DFT results

With PBEsol on r2SCAN+rVV10 geometries, we obtain for LaLuO3 (perovskite) (-2% biaxial strain in the (110) film plane, Pnma symmetry, axes of the pseudocubic cell with a ≤ b) (remark: not checked against measurements) a mean Born dynamical charge of lanthanum in the a direction of 4.30 e, an average Born dynamical charge of La along b of 4.30 e, an average dynamical effective charge of lanthanum in the c direction of 3.83 e, a mean Born dynamical charge of lutetium in the a direction of 3.85 e, an average Born dynamical charge of Lu along b of 3.85 e and an average dynamical effective charge of lutetium in the c direction of 3.79 e.